[Ru(H2O)6]^2+ + C2H3N3 <=> [Ru(C2H3N3)(H2O)5]^2+ + H2O (aqueous), ligand, in any protonation state: 1,2,4-triazole by LC-ωPBE-D3(BJ)/SMD//B3LYP-D4 with no outer waters (remark: the same calculation in ωB97M-V/SMD missed its lab check; the method's mean absolute error on like measurements is 8.8 log units) → log₁₀ K_bind (25 °C) 8.7
m-phase HfO2(001) on an amorphous SiO2 layer, Si atom (bonded to 4 O at 1.60 to 1.65 Å; 3.5 Å from the defect's centre; 4.3 Å into the amorphous SiO2 from the interface) at interstitial H (charge +1; 6.7 Å into the amorphous SiO2 from the interface) in a stack by PBEsol ΔSCF on HSE06 geometries (remark: atoms' shifts narrowly missed their lab check; one small model of the interface; the frozen core made Si's shifts 12% too large in test molecules) → Si 2p binding energy shift with respect to the same atom without the defect 0.78 eV, Si 2p core-level shift in the initial-state approximation, with respect to the same atom in the absence of the defect 0.79 eV, Si 2p ΔBE, final-state part (with defect minus without, same atom) -0.01 eV
silicon, substitutional Tl atom, q = 0, S = 1/2, approximately C_3v symmetry by PBEsol on HSE06 geometries (remark: probably depends on the cell's size) → total net spin on silicon atoms 0.94 electrons, total net spin on thallium atoms 0.06 electrons
copper in Fm-3m, Si impurity on the (111) surface, substitutional Si in the topmost Cu layer midway between close-packed steps (type B, triangular microfacet), Si–Si spacing 7.6 Å in the step direction, unreconstructed vicinal (332) with 11.7 Å terraces by PBEsol → height h above the ideal (unrelaxed) terrace -0.03 Å, d_min(Si-Cu) 2.47 Å
Ru(0001) (clean surface), reaction Ru(EtCp)2 → C14H17Ru* + H* (by C-H scission; Ru(EtCp)2 = bis(ethylcyclopentadienyl)ruthenium) at a full inhibitor layer of 1,2-ethanedithiol (bound by ethanedithiol → C2H5S2* + ½ H2; 3.2 per nm²), 1.57 nm² surface unit cell by r2SCAN+rVV10 (remark: the inhibitors move aside, over an unknown barrier) → Bader partial charge on the reacting Ru atom in the transition-state structure 0.13 e, Bader partial charge on the reacting C atom in the transition-state structure -0.21 e, Bader partial charge on the reacting H atom in the transition-state structure -0.04 e
interstitial O near the interface of amorphous Al2O3 on amorphous InGaZn4O7, 5.4 Å into the amorphous Al2O3 from interface 2, bonded to 1 O at charge +2, bonded to 4 Al at charge -2 by HSE06 (remark: one site in one model; this method missed its lab check) → 17O isotropic hyperfine interaction at the main spin-bearing atom, charge state +1 -46.5 MHz
diamond (carbon), Mg interstitial defect, zero net charge by PBEsol (partly with r2SCAN force constants) + T-matrix (remark: not checked against measurements; from a small supercell, whose images affect the defect strongly) → resonance frequency for phonon scattering 7.6 THz
a-HfO2 (6.7 OH/nm²), O atom (bonded to C and Si, and to Hf of the surface; one of 2 alike) of intact adsorbed Si(OEt)4, θ = 0.84 nm⁻² by PBEsol ΔSCF on r2SCAN+rVV10 geometries (remark: its lab check passed, but had no case like this; one small patch, and a learned potential made the glass; a bond of the surface opens) → O 1s binding energy (referenced to the vacuum level of the adsorbate-free surface, calibrated to one measured line) 537.29 eV, O 1s relative binding energy (substrate line set to zero) 2.78 eV
a-SiO2 (4.1 OH/nm²), reaction O-H* + Mo(PhEt)2 → O-Mo(PhEt)(PhEt·H)* (Mo(PhEt)2 = bis(ethylbenzene)molybdenum) at a full inhibitor layer of (dimethylamino)trimethylsilane (bound by SiMe3(NMe2) + H* → SiC3H9* + C2H7N; 2.8 per nm²), less one molecule per cell,, surface cell area 1.45 nm², p = 10 Pa by transition-state theory on optB88-vdW//r2SCAN+rVV10 (remark: not checked against measurements; a spectator ligand has slipped on or left its metal; from a constrained structure, not a true saddle; one patch of a glass that a learned potential made; the slab has a lower form; with estimated vibrations) → Arrhenius activation energy for reaction from the adsorbed state (250 °C) 2.44 eV, decadic logarithm of the rate coefficient in s⁻¹ for reaction out of the adsorbed state at 250 °C -10.8, log10 of the reverse rate constant in s⁻¹ at 250 °C -1.9, decadic logarithm of the reaction probability per incident molecule at 250 °C -19.1
W(110) (clean surface), reaction Ru(dmbd)(CO)3 → Ru(dmbd)(CO)2* + CO* (Ru(dmbd)(CO)3 = tricarbonyl(2,3-dimethylbutadiene)ruthenium), surface cell area 1.13 nm², p = 10 Pa by transition-state theory on optB88-vdW//r2SCAN+rVV10 (remark: r2SCAN+rVV10 missed its lab check on sticking probabilities; the product can fall back, so it assumes a further step that takes 1 s) → lg(r_net / s⁻¹) per site, competing pathways excluded, T = 150 °C -0.9, lg(r_net / s⁻¹) per site, competing pathways excluded, T = 250 °C -0.5, lg(r_net / s⁻¹) per site, competing pathways excluded, T = 350 °C -0.2, lg(r_net / s⁻¹) per site, competing pathways excluded, T = 450 °C 0.0
Zn and W co-doped wurtzite AlN (6.25% and 2.08% of cation sites, respectively), single-domain, fully relaxed Al44Zn3WN48 supercell, one special quasi-random structure by r2SCAN (remark: not checked against measurements) → C11 386 GPa, C12 137 GPa, C13 105 GPa, C33 350 GPa, C44 114 GPa
tantalum trialuminide (211) surface in I4/mmm, outer planes as cut: Al/Al/Al/Ta at depths of 0.0/0.4/0.8/1.3 Å, axes: 3.8 × 3.8 × 8.6 Å by r2SCAN+rVV10//rev-vdW-DF2 (remark: not checked against measurements) → work function 4.3 eV [measured: Al3Ta (phase not stated): work function = 3 eV (1500 K, approximate)]
rhodium aluminide in Pm-3m, F interstitial defect by RPBE + defect scattering theory (remark: not checked against measurements) → residual resistivity per atomic percent in the dilute limit 7.76 μΩ cm per at.%
solution-phase reaction SiF3(NHSiH3) + H3PO4 → SiH3(NH2) + SiF3(OP(O)(OH)2) with water as the solvent, purely implicit solvation in pure water, undissociated molecules at 1 M by LC-ωPBE-D3(BJ)/SMD//B3LYP-D4 (remark: checked against only a few measurements) → free-energy change ΔG from reactants to products at 25 °C -3.5 kJ mol⁻¹
NiSi(010) (clean surface, Pnma indexing, b = shortest axis), surface Ni atom (bonded to 4 Si, and to N of the adsorbate; 0.4 Å above the adsorbate-free surface's top heavy atom) beside reacted N2O (split into N2 (on Ni) and O (on Si)), θ = 0.89 nm⁻² by RPBE ΔSCF on r2SCAN+rVV10 geometries (remark: its lab check passed, but had no case like this; the thin slab distorts; the surface is metastable, as it has a lower form; other products may be lower) → Ni 2p3/2 relative binding energy (substrate line set to zero) -0.60 eV
SnF4 (001), reaction Sn* + 4 F* + Si(CH3)3(OCH3)(g) → Sn vacancy + SnF3(OCH3)(g) + SiF(CH3)3(g) at a top Sn atom (originally bonded to 6 F), surface unit cell of 1.65 nm² by RPBE//r2SCAN+rVV10 (remark: r2SCAN+rVV10 missed its lab check on which materials etch) → overall reaction energy per atom removed 1.11 eV